Mg₂(CN₂)Cl₂ (P3̄m1, trigonal) / DFT (r2SCAN) / theoretical band gap: 4.56 eV
SrLaGa (Cmcm, orthorhombic) / r²SCAN+rVV10 / theoretical band gap: 0.00 eV
IrAlSi (F4̄3m, cubic) / DFT (r2SCAN) / theoretical band gap: 0.00 eV
TiP₂S₆ (Fdd2, orthorhombic) / G₀W₀@r²SCAN / theoretical band gap by G0W0: 2.47 eV
KMgP (P4/nmm, tetragonal) / r²SCAN+U ΔSCF, scaled to measurement / energy of Eu²⁺'s lowest 4f-5d absorption: 2.58 eV / energy of Eu²⁺'s 5d-4f emission: 2.22 eV
LiAc2Ru (Fm-3m) / DFT (r2SCAN) / magnetic moment: 0.00 μB/atom
YCo2B2 (I4/mmm), (001) surface, no spin / r²SCAN+rVV10 / surface energy: 2.27 J/m2
LaAuSi(101̄1) slab (P6̄m2, hexagonal) / r²SCAN+rVV10 / surface energy: 1.24 J/m2
SrSnP (P4/nmm), (001) surface / r²SCAN+rVV10 / work function: 3.09 eV
BaPbGaF₇ (P1̄, triclinic) / DFT (r2SCAN) / formation energy: -3.24 eV/atom
rubidium hydride (RbH) (Pm3̄m, cubic) / r²SCAN+rVV10 / formation energy: -0.26 eV/atom [experiment: RbH (Fm-3m): formation enthalpy -52.3 kJ/mol (single crystal, 298 K)]
RhPtGe (Pnma), (201) surface / DFT (r2SCAN) / surface energy: 1.59 J/m2
Na3Li(CO3)2 (C2/m) / DFT (r2SCAN) / formation energy: -1.91 eV/atom
Ti5Rh4Pb2 (I4/mmm) / r²SCAN+rVV10 / volume: 17.8 Å³/atom
32 nm of Si with 3.1×10¹⁹ cm⁻³ P on 2×10¹⁷ cm⁻³ B, after 0.028 s at 1250 °C / VASP (r²SCAN) with the Fermi model / sheet resistance: 742 Ω/sq / active dopant at the surface: 3.07 10¹⁹ cm⁻³
TiW₄As₄(130) slab (I4/m, tetragonal) / DFT (r2SCAN) / surface energy: 1.56 J/m2